DFT results

underdense amorphous InGaZnO4 of density 4.75 g/cm³, Ga atom (neighbours O at 1.84, 1.85, 1.85 and 1.91 Å; nearest metal Ga at 3.06 Å; 4.77 Å from the defect) at an O vacancy (charge +1; the missing O was bonded to 1 In and 1 Ga; nearest metals Ga at 1.9 Å, In at 1.9 Å, In at 3.2 Å, Zn at 3.5 Å and Zn at 3.9 Å) / HSE06 on r2SCAN geometries (remark: a learned potential made the glass; this form is never the stable one in HSE06) / l = 0 component of the spin population in the atom's PAW augmentation sphere: 0.001 electrons / p-projected spin density integrated over the atomic PAW sphere: 0.002 electrons / n_d↑ − n_d↓ in the atom's PAW sphere: 0.001 electrons